Calculated properties

NaBaPdH3 (P63/mmc), holes | HSE06 with spin–orbit coupling | Seebeck coefficient at 300 K (doping 1e+18 per cm³) 559 μV/K | Seebeck coefficient at 300 K (doping 1e+19 per cm³) 362 μV/K | Seebeck coefficient at 300 K (doping 1e+20 per cm³) 176 μV/K | Seebeck coefficient at 300 K (doping 1e+21 per cm³) 48 μV/K
CdMgSSe (R3m), holes | HSE06 with spin–orbit coupling | Seebeck coefficient at 300 K (doping 1e+18 per cm³) 475 μV/K | Seebeck coefficient at 300 K (doping 1e+19 per cm³) 282 μV/K | Seebeck coefficient at 300 K (doping 1e+20 per cm³) 118 μV/K | Seebeck coefficient at 300 K (doping 1e+21 per cm³) 44 μV/K
GaLiO<sub>8</sub>Rh<sub>4</sub> (F-43m), electrons | r2SCAN with spin–orbit coupling (remark: The undoped crystal's own electrons and holes change the coefficient by 10 μV/K or more up to 10¹⁸ per cm³ at 900 K, and the second set's often at heavier doping and lower temperature too. Those values hang on the gap, and on giving electrons and holes the same relaxation time. r2SCAN usually makes a gap too narrow. HSE06 gives these bands a gap of 2.67 eV) | Seebeck coefficient at 300 K (doping 1e+18 per cm³) -515 μV/K | Seebeck coefficient at 300 K (doping 1e+19 per cm³) -319 μV/K | Seebeck coefficient at 300 K (doping 1e+20 per cm³) -140 μV/K | Seebeck coefficient at 300 K (doping 1e+21 per cm³) -38 μV/K
Ba<sub>2</sub>O<sub>8</sub>P<sub>2</sub>Pd (C2/m), electrons | r2SCAN with spin–orbit coupling | Seebeck coefficient at 300 K (doping 1e+18 per cm³) -724 μV/K | Seebeck coefficient at 300 K (doping 1e+19 per cm³) -526 μV/K | Seebeck coefficient at 300 K (doping 1e+20 per cm³) -326 μV/K | Seebeck coefficient at 300 K (doping 1e+21 per cm³) -115 μV/K